{"compound": "WOF4* dissociation into WF4* and O* on the Si-terminated (112) surface of tetragonal WSi2 with 7.2 preadsorbed H atoms per nm²", "system": "cell cross-section 1.24 nm^2", "method": "rev-vdW-DF2", "remark": "DFT didn't follow the whole path", "r(W···O) of the scissile bond in the transition structure [Å]": 2.71, "rigid-slab imaginary frequency at the first-order saddle point, given as a positive number [1/cm]": 30, "transition-state net Bader charge of the adsorbate [e]": -1.47, "ZPE difference between transition state and initial state [eV]": -0.02}